Calculated properties

## IrNb<sub>8</sub> (110) in I4/mmm, #139, thickness t = 13.7 Å
HSE12s results
theoretical band-gap energy: 0.00 eV